Simulation summary

hexagonal Cu$_2$Pd$_3$Ba (P6/mmm); r2SCAN meta-GGA; resistivity × MFP, worst axis 25.6 ×10⁻¹⁶ Ω m²
cubic Ga$_8$Zn$_3$ (Pm-3m); r2SCAN meta-GGA; Ga NQCC (absolute value) 9.53 MHz; highest Ga NQR frequency 4.77 MHz
monoclinic MoLa$_2$O$_6$ (P2$_1$/c); r2SCAN meta-GGA; 11 component of the elastic stiffness tensor in Voigt notation 127 GPa; 12 component of the elastic stiffness tensor in Voigt notation 74.1 GPa; 13 component of the elastic stiffness tensor in Voigt notation 38.6 GPa; 22 component of the elastic stiffness tensor in Voigt notation 165 GPa; 23 component of the elastic stiffness tensor in Voigt notation 77.1 GPa; 33 component of the elastic stiffness tensor in Voigt notation 87.6 GPa
Fr3H2Cl (P-3m1); r2SCAN+rVV10 shifted to the HSE06 gap; direct optical absorption onset E$_{onset}$ at 1 μm⁻¹ 3.51 eV; calculated absorption onset energy minus bandgap 0.20 eV; direct optical absorption onset E$_{onset}$ at 10 μm⁻¹ 3.85 eV; direct contribution to the absorption coefficient at 589 nm 0.00 per μm; maximum theoretical PV efficiency for a 0.5-micrometer-thick absorber (direct absorption only) 1.2 %